Simulation summary

r2SCAN meta-GGA predicts that Ca4Rh3C5 [C2/m] has a Ca 3d contribution to N(EF) in states per eV per Ca atom of 0.18, a Rh 4d contribution to N(EF) in states per eV per Rh atom of 0.36 and a C 2p contribution to N(EF) in states per eV per C atom of 0.17. r2SCAN meta-GGA gives TaWSi [Pnma] a Ta 5d contribution to N(EF) in states per eV per Ta atom of 0.69, a W 5d contribution to N(EF) in states per eV per W atom of 0.72 and a Si 3p contribution to N(EF) in states per eV per Si atom of 0.091. r2SCAN+U shifted to the HSE06 gap predicts that cobalt(II) pyrovanadate [C2/m] has a static refractive index n(0) of 2.30, an ε∞ of 5.31, an index of refraction n for 589 nm light of 2.48, a Δn(λ → ∞) of 0.101, a double refraction for 589 nm light of 0.112 and a direct-transition absorption onset at α = 1 × 10⁴ cm⁻¹ of 2.83 eV. r2SCAN+rVV10 shifted to the HSE06 gap gives Rb4CaCd3Br12 [Im-3m] a direct-transition absorption onset at α = 10 × 10⁴ cm⁻¹ of 4.46 eV, a direct absorption coefficient at 589 nm of 0.00 per μm and a theoretical maximum power conversion efficiency of a 0.5 μm thick solar cell from direct absorption of 1.1 %. r2SCAN+rVV10 gives LaMg5Sb4 [P-3m1] an atomic volume of 27.4 A^3/atom. r2SCAN meta-GGA gives Ba2Pt4ZnGe3 [P-4m2] a colour parameter L* of 78, a CIELAB a* of -5, a colour coordinate b* of 10 and a CIELAB chroma of 11. r2SCAN+U gives InVF6 [R-3] an energy separation between the spin-up and spin-down valence band maxima of 3.45 eV and an onset of opposite-spin states above the bottom of the conduction band of 1.23 eV. r2SCAN meta-GGA predicts that Ti2Ga3 [P4/m] has a Re(ε) at 633 nm of 3.8 and an ε″(633 nm) of 20. r2SCAN+U predicts that SrLa3NiCoO8 [Pm] has a formation energy per atom of -2.89 eV per atom. r2SCAN+rVV10 gives La5NSe4 [I4/mmm] a shortest La–N distance of 2.43 angstrom and a shortest La–Se distance of 2.96 angstrom. r2SCAN meta-GGA gives Sr2AgGa4Sn3 [P-4m2] a ρλ along the worst axis of 120 ×10⁻¹⁶ Ω m². r2SCAN meta-GGA gives ScZr6N8 [Fm-3m] an imaginary part of the dielectric constant due to interband transitions at 0.5 eV of 0.92, an imaginary part of the dielectric constant due to interband transitions at 0.75 eV of 0.26, an imaginary part of the dielectric constant due to interband transitions at 1 eV of 0.15, an imaginary part of the dielectric constant due to interband transitions at 1.25 eV of 0.12, an imaginary part of the dielectric constant due to interband transitions at 1.5 eV of 0.15 and an imaginary part of the dielectric constant due to interband transitions at 2 eV of 2.8. r2SCAN meta-GGA predicts that β-LaNi5H7 has a logarithmic derivative of the magnetic moment with respect to volume of 1.57 and a B of 133 GPa. r2SCAN + SOC gives C16H14O6 [Pba2] an energy separation of the spin-split valence bands of 0.00 meV and a conduction-band spin splitting of 0.00 meV. HSE06 hybrid DFT predicts that AlSnPo [R-3m] has a calculated fundamental gap including spin–orbit effects of 0.00 eV. r2SCAN+rVV10 gives C7H8S [P21/c] an effective mass of electrons at an angle of 3° to the crystallographic a axis of 1.6 m₀, an electron effective mass along [010] of 4.6 m₀ and an electron effective mass me* at 3° from the (001) normal of 7.9 m₀.